DFT results

HSE06 gives the Ag_Si–H_i center in diamond cubic silicon (charge +1, spin 1/2, about C1 symmetry, nucleus: Si with 4 Si at 2.35 to 2.36 Å, 3.75 Å from the atom with the most spin) a site spin magnetisation (Voronoi-cell integration) of 0.035 electrons, a s-projected spin magnetization within the atom's PAW sphere of 0.002 electrons, an atomic p spin population ρp (PAW sphere) of 0.014 electrons and an atomic d spin population ρd (PAW sphere) of 0.001 electrons.